Computed values

RuSi (Pm$\bar{3}$m), (100) surface plane, outer planes as cut: Si/Ru/Si/Ru at depths of 0.0/1.5/2.9/4.4 Å
functional: rev-vdW-DF2
remark: not checked against measurements
E$_{surf}$ (at mid-range chemical potentials): 3.0 J/m²
E$_{surf}$ (Si-poor limit): 3.3 J/m²
E$_{surf}$ (Si-rich limit): 2.8 J/m²

PtSi (Pnma), (111) surface plane, outer planes as cut: Pt/Si/Pt/Si2 at depths of 0.0/0.8/1.1/1.2 Å, axes: 5.7 × 3.6 × 6.0 Å
functional: optB88-vdW//rev-vdW-DF2
remark: not checked against measurements
E$_{surf}$: 1.3 J/m²

ScSi (Cmcm), (111) surface plane, outer planes as cut: Sc/Si/Si/Sc at depths of 0.0/0.1/1.9/2.0 Å, axes: 4.0 × 9.9 × 3.7 Å
functional: r2SCAN+rVV10//rev-vdW-DF2
remark: not checked against measurements
E$_{surf}$: 2.1 J/m²

a free-standing (010) film of 6 cation layers cut from polar orthorhombic (Pca21) ZrO2, polar axis c, with 1 × (O replaced by 2 F) on each face per 27 Å² cell
functional: one-shot HSE06 on r2SCAN+rVV10 orbitals and geometries
remark: not checked against measurements
E$_{surf}$ (mean of both faces, relative to the crystal and free HF and H2O at 0 K): 0.3 J/m²
E − E$_{ref}$ (ref.: bulk monoclinic P21/c with isolated HF and H$_2$O at 0 K): 145.6 meV per cation
polymorph energy of the bulk from which the slab was cut, measured from the monoclinic (P21/c) bulk: 62.4 meV per cation
substitution energy per O replaced with 2 F, relative to the clean slab, with HF as reactant and H$_2$O as by-product (negative if exothermic): -2.426 eV
Δ(E$_{vac}$ − E$_{VBM}$) relative to the bare film (bulk VBM, mean of the two faces): 1.21 eV

m-Hf$_{0.5}$Zr$_{0.5}$O$_2$ (110) slab in vacuum (P21/c, 8 cation layers), alternating Hf/Zr layers, 3 substitution(s) of 2 F for one O per 38 Å² cell on each side
functional: LDA on r2SCAN+rVV10 geometries
remark: not checked against measurements
E$_{surf}$ (mean of both faces, relative to the crystal and free HF and H2O at 0 K): -0.8 J/m²
E − E$_{ref}$ (ref.: bulk monoclinic P21/c with isolated HF and H$_2$O at 0 K): -242.6 meV per cation
polymorph energy of the bulk from which the slab was cut, measured from the monoclinic (P21/c) bulk: 0.3 meV per cation
substitution energy per O replaced with 2 F, relative to the clean slab, with HF as reactant and H$_2$O as by-product (negative if exothermic): -1.950 eV
absolute vacuum-level difference between the two surfaces: 0.14 eV

free-standing (110) film of 8 cation layers cut from zinc blende (F-43m) ZnO, indices based on a 4.5 × 4.5 × 4.5 Å unit cell, bare surfaces
functional: r2SCAN+rVV10
remark: not checked against measurements
E$_{surf}$ (mean of both faces): 1.3 J/m²
excess energy over wurtzite bulk (P63mc): 322.6 meV per cation
energy of the crystal that it was cut from relative to the bulk wurtzite (P63mc) phase: 17.1 meV per cation
absolute vacuum-level difference between the two surfaces: 0.00 eV

IrSi (Pnma), (110) surface plane, outer planes as cut: Si/Si/Ir2/Si at depths of 0.0/0.4/0.9/1.4 Å, axes: 5.6 × 3.3 × 6.3 Å
functional: rev-vdW-DF2
remark: not checked against measurements
E$_{surf}$ (at mid-range chemical potentials): 2.0 J/m²
E$_{surf}$ (Si-poor limit): 2.1 J/m²
E$_{surf}$ (Si-rich limit): 1.8 J/m²

CuAl$_2$ (I4/mcm), (111) surface plane, outer planes as cut: Al/Cu2/Al/Al2 at depths of 0.0/0.2/0.4/1.0 Å, axes: 6.0 × 6.0 × 4.9 Å
functional: r2SCAN+rVV10//rev-vdW-DF2
remark: not checked against measurements; in this method the crystal is unstable against its neighbouring phases
E$_{surf}$ (at mid-range chemical potentials): 1.5 J/m²

a free-standing (11-20) film of 6 cation layers cut from α (corundum, R-3c) Ga2O3, indexed on a 5.0 × 5.0 × 13.4 Å cell, with 2 H2O taken up on each face per 39 Å² cell
functional: PBEsol on r2SCAN+rVV10 geometries
remark: the same calculation in r2SCAN+rVV10 missed its lab check
E$_{surf}$ (mean of both faces, relative to the crystal and free H2O at 0 K): 0.2 J/m²
average adsorption energy E$_{ads}$ per H$_2$O molecule, referenced to the clean slab (negative if favourable): -1.507 eV

VSi$_2$ (P6$_2$22), (11$\bar{2}$0) surface plane, outer planes as cut: V2Si2/Si2/VSi2/V2Si4 at depths of 0.0/0.1/1.2/2.3 Å
functional: r2SCAN+rVV10//rev-vdW-DF2
remark: not checked against measurements
E$_{surf}$: 2.4 J/m²

slab model of the orthorhombic Pca21 HfO$_2$ (101) surface (free-standing, 8 cation layers), polar axis: c, cell area: 36 Å², adsorbed H$_2$O: 2 per face, H⁺ moved from positive to negative face: 1
functional: r2SCAN+rVV10
remark: not checked against measurements
E$_{surf}$ (mean of both faces, relative to the crystal and free H2O at 0 K): 0.4 J/m²
ΔE vs. bulk m-phase (P21/c) and free H$_2$O at 0 K: 148.6 meV per cation
polymorph energy of the bulk from which the slab was cut, measured from the monoclinic (P21/c) bulk: 44.8 meV per cation
ΔE$_{ads}$ per cell for H$_2$O on the clean film (negative for exothermic adsorption): -9.105 eV

RhAl (Pm$\bar{3}$m), (210) surface plane, outer planes as cut: Rh/Al/Rh/Al at depths of 0.0/0.7/1.3/2.0 Å
functional: RPBE//rev-vdW-DF2
remark: not checked against measurements
E$_{surf}$ (at mid-range chemical potentials): 2.1 J/m²

isolated GaN(110) slab of 16 cation planes built from the B1 (Fm-3m) phase, bare surfaces
functional: LDA on r2SCAN+rVV10 geometries
remark: not checked against measurements
E$_{surf}$ (mean of both faces): 0.7 J/m²
excess energy over wurtzite bulk (P63mc): 940.0 meV per cation
energy of the crystal that it was cut from relative to the bulk wurtzite (P63mc) phase: 872.5 meV per cation
absolute vacuum-level difference between the two surfaces: 0.00 eV

isolated MgO(110) slab of 10 cation planes built from the B1 (Fm-3m) phase, 2×2 slab, coverage of 2 HCl per 50 Å² on each face
functional: r2SCAN+rVV10
remark: not checked against measurements
E$_{surf}$ (mean of both faces, relative to the crystal and free HCl at 0 K): 0.7 J/m²
energy relative to the bulk rock salt (Fm-3m) phase and free HCl at 0 K: 102.7 meV per cation
average adsorption energy E$_{ads}$ per HCl molecule, referenced to the clean slab (negative if favourable): -3.157 eV

unsupported 6-cation-layer slab model of the (100) surface of cubic fluorite CeO$_2$ (Fm-3m), each surface carrying 3 added H$_2$O per 29 Å²
functional: one-shot HSE06 on r2SCAN+rVV10 orbitals and geometries
remark: the same calculation in r2SCAN+rVV10 missed its lab check
E$_{surf}$ (mean of both faces, relative to the crystal and free H2O at 0 K): -0.2 J/m²
average adsorption energy E$_{ads}$ per H$_2$O molecule, referenced to the clean slab (negative if favourable): -1.030 eV

self-supporting (101)-cut sheet of tetragonal anatase (I41/amd) TiO$_2$ made up of 4 layers of cations, 2×1 slab, coverage of 2 HF per 39 Å² on each face
functional: r2SCAN on r2SCAN+rVV10 geometries
remark: not checked against measurements
E$_{surf}$ (mean of both faces, relative to the crystal and free HF at 0 K): -0.5 J/m²
average adsorption energy E$_{ads}$ per HF molecule, referenced to the clean slab (negative if favourable): -1.355 eV

Pt$_2$Si (I4/mmm), (110) surface plane, outer planes as cut: Pt2/Si/Pt2/Si at depths of 0.0/1.4/2.8/4.2 Å, axes: 4.0 × 4.0 × 6.0 Å
functional: rev-vdW-DF2
remark: not checked against measurements
E$_{surf}$ (at mid-range chemical potentials): 2.3 J/m²
E$_{surf}$ (Si-poor limit): 1.9 J/m²
E$_{surf}$ (Si-rich limit): 2.6 J/m²

NiSi2 (Fm-3m), (221) surface, outer planes as cut: Ni/Si2/Ni/Si2 at depths of 0.0/0.5/0.9/1.4 Å
functional: r2SCAN+rVV10//rev-vdW-DF2
remark: not checked against measurements
E$_{surf}$ (at mid-range chemical potentials): 1.7 J/m²

Ir (Fm$\bar{3}$m), (132) surface plane, unreconstructed (111) vicinal
functional: r2SCAN+rVV10 on rescaled PBEsol geometries
remark: not checked against measurements
E$_{surf}$: 3.5 J/m²

Mo$_3$Al (Pm$\bar{3}$n), (210) surface plane, outer planes as cut: AlMo4/Mo/Al/Mo at depths of 0.0/0.6/1.1/1.7 Å
functional: rev-vdW-DF2
remark: not checked against measurements
E$_{surf}$ (at mid-range chemical potentials): 3.3 J/m²
E$_{surf}$ (Al-poor limit): 3.3 J/m²
E$_{surf}$ (Al-rich limit): 3.3 J/m²

PtAl$_2$ (Fm$\bar{3}$m), (331) surface plane, outer planes as cut: Pt/Al/Al/Pt at depths of 0.0/0.3/1.0/1.4 Å
functional: optB88-vdW//rev-vdW-DF2
remark: not checked against measurements
E$_{surf}$ (at mid-range chemical potentials): 1.8 J/m²

Mo (Im$\bar{3}$m), (833) surface plane, unreconstructed (211) vicinal
functional: RPBE on rescaled PBEsol geometries
remark: not checked against measurements
E$_{surf}$: 2.9 J/m²
expt.: Mo (bcc, Im-3m): mean surface energy 2.2 J/m²

free-standing α-Al$_2$O$_3$(0001) slab (corundum, R$\bar{3}$c) with 8 cation layers, 1 adsorbed HCl per face per 20 Å² surface unit cell, indices based on a 4.8 × 4.8 × 13.0 Å unit cell
functional: one-shot HSE06 on r2SCAN+rVV10 orbitals and geometries
remark: not checked against measurements
E$_{surf}$ (mean of both faces, relative to the crystal and free HCl at 0 K): 0.3 J/m²
excess energy over the bulk corundum-type α phase (space group R$\bar{3}$c) and isolated HCl at 0 K: 41.6 meV per cation
average adsorption energy E$_{ads}$ per HCl molecule, referenced to the clean slab (negative if favourable): -1.794 eV

NbAl$_3$ (I4/mmm), (213) surface plane, outer planes as cut: Al/Nb/Al/Al at depths of 0.0/0.4/0.7/1.1 Å, axes: 3.8 × 3.8 × 8.6 Å
functional: r2SCAN+rVV10//rev-vdW-DF2
remark: not checked against measurements
E$_{surf}$ (at mid-range chemical potentials): 2.4 J/m²